SCAN0 predicts that beta-SrBr2 (Fm-3m) has a theoretical band-gap energy of 6.3 eV.

GGA-PBEsol gives SnGeSe4 (I-4) a theoretical band-gap energy of 1.2 eV.

r²SCAN predicts that Mg3BiI3 (Pm) (remark: without LO-TO splitting) has a highest Γ-point phonon frequency of 289 cm-1.

r²SCAN predicts that Li2HgSiS3Te (Cm) has a theoretical band-gap energy of 1.4 eV.

r²SCAN predicts that AsSeCl (P2_1/m) has a theoretical smallest direct gap of 1.139 eV.

PBE0 predicts that Li2BaCaP2 (P-3m1) has a theoretical smallest direct gap of 2.422 eV.

r2SCAN0 gives BaCaCdTe3 (Cmcm) a theoretical smallest direct gap of 3.310 eV.

HSE gives MoPt (Pmma) (-1.6% biaxial strain in the (010) plane) a lowest ω_opt(Γ) (< 0 if imaginary) of 101.9 cm-1.

MACE-MPA-0 (machine-learned potential) gives BaZnNiGa (R3m) a single-crystal elastic constant C44 of 6.16 GPa and a VRH Poisson's ratio of 0.353.

r²SCAN gives BaNi2Pb2O7 (I4/mmm) (remark: not the ground state) a near-Fermi-level density of states (DOS, window half-width ≈ 0.4 eV) of 0.190 states/eV per atom, a spin polarisation near the Fermi level of 34.55 % and a highest spin moment of any atom of 1.693 Bohr magnetons.

GGA-PBEsol gives CdSiF6 (R-3) (+1% (10-10) biaxial strain) (remark: without LO-TO splitting) a highest Γ-point phonon frequency of 687 cm-1.

GGA-PBEsol predicts that Mg2RuIn2Ga (C2/m) has a ΔHf of -0.1 eV/atom.